Simulation summary

## SnNa2TeO6 in R3, rhombohedral, [0001] axis strained uniaxially by -1%
r2SCAN results
a: 5.347 Å
cell parameter along the c axis: 15.64 Å
density: 4.996 g cm⁻³
mean NN distance: 2.024 Å
d_min(Te–first shell): 1.928 Å
longest Te–neighbour distance in the first coordination sphere: 1.957 Å

## V-Mo compound V4Mo in R-3m, rhombohedral, at 12 gigapascals
r2SCAN results
a: 4.178 Å
cell parameter along the c axis: 12.89 Å
density: 7.663 g cm⁻³
mean NN distance: 2.540 Å

## SrCuGe in P63/mmc, -0.8% biaxial strain in the (11-20) plane
r2SCAN results
a: 4.147 Å
cell parameter along the c axis: 9.266 Å
density: 5.348 g cm⁻³
mean NN distance: 2.704 Å
d_min(Ge–first shell): 2.397 Å
longest Ge–neighbour distance in the first coordination sphere: 2.406 Å

## Pb2SnBr6 (lead tin bromide) in R-3m, rhombohedral
r²SCAN+rVV10 results
a: 4.374 Å
cell parameter along the c axis: 56.47 Å
density: 5.390 g cm⁻³
mean NN distance: 3.026 Å
d_min(Br–first shell): 3.002 Å
longest Br–neighbour distance in the first coordination sphere: 3.039 Å